Calculated properties

Compound & Symmetry & Functional & net spin moment [μB/atom] \\
\hline
Ba$_{2}$(BO$_{3}$)(NO$_{3}$) & #31 & r2SCAN & 0.00 \\
KAgCd$_{3}$S$_{4}$ & #8 & r2SCAN & 0.00 \\
Hg$_{2}$TeI$_{2}$ & #9 & HSE06 & 0.00 \\
SrPdBi & #62 & PBE & 0.00 \\
ZrTaSe$_{4}$ & #10 & r²SCAN+rVV10 & 0.00 \\
Na$_{2}$H(BH$_{4}$) & #7 & r2SCAN & 0.00 \\
Os4Be2Si3 & I4/mmm & r2SCAN & 0.00 \\
Sr$_{4}$Co$_{2}$Fe$_{2}$O$_{11}$ & #10 & r²SCAN+U & 0.00 \\